Calculated properties

* SrCaZnIn7 in P4mm: r2SCAN energy relative to competing phases 28 meV/atom
* Hg in I4/mcm: PBE formation energy -0.01 eV/atom
* Li12O5N2 in Pmmm: r2SCAN atomic volume 8.4 Å^3/atom
* AlAs: DD-r2SCANH with spin-orbit coupling offset of the lowest direct gap above the band gap computed with DD-r²SCANH 1.00 eV
* AlZrGe2N5 in R3m: r2SCAN calculated smallest direct band-gap energy E_g,dir 0.95 eV
* Cr3Fe3GeAs2 in P-62m: PBE atomic volume 13.0 Å^3/atom
* TaTeBr3 in P2/c: r2SCAN+D4 total magnetic moment per atom 0.00 μB/atom
* Mg2Cd3Te5 in R3m: r2SCAN total magnetic moment per atom 0.00 μB/atom
* Rb2NaTaS4 in Fddd: HSE06 calculated VBM–CBM gap 3.80 eV
* Mg3Bi7 in R-3m: r2SCAN+rVV10 total magnetic moment per atom 0.00 μB/atom
* TiTa8Te in P4/nmm, compare: mixture: PBE against the same mixture ΔE_PBE vs. competing-phase mixture 22 meV/atom
* KAlF4 in P4/mbm: G0W0@r2SCAN, before the exciton one-shot GW bandgap before subtracting the exciton binding energy 12.43 eV